DFT results

ωB97M-V//ωB97X-D3(BJ) run on gas-phase dissociation AlF3(OMe2) → AlF3 + Me2O (remark: not checked against measurements) finished: BDE(0 K) = 1.52 eV